| formula | space group | case | theory | remark | defect formation energy [eV] |
|---|---|---|---|---|---|
| tetragonal TaCoAl₂ | P4/mmm, tetragonal | neutral Al-site vacancy (V_{Al}), supercell size: 32 atoms, reference: pure elements | optB88-vdW | doubtful: it includes the strain energy of another functional's geometry | 2.89 |
| orthorhombic Ag₂MnSbSe₄ | Pmn2₁, orthorhombic | neutral Sb-site vacancy (V_{Sb}), supercell size: 32 atoms, reference: pure elements | GGA-PBEsol | - | 1.18 |